According to r2SCAN+rVV10, the reaction Ta-O + H2S → Ta-SH + H-O of one molecule with one Ta-O bond in amorphous-phase Ta2O5 (initial state with the molecule next to one 2.01 Å bond chosen for a low-lying saddle point, target Ta bound to 5 O, departing O bound to 3 Ta at 100° and 141° from the bond) (remark: a learned potential made the glass) has a Ta–O distance for the scissile bond (attacked to departing atom) of 2.05 Å, a distance between the attacked Ta and the S of the molecule of 2.69 Å, a S–H distance (S from the molecule, H the transferred atom) of 1.35 Å and an O(leaving)–H(transferred) distance of 2.49 Å.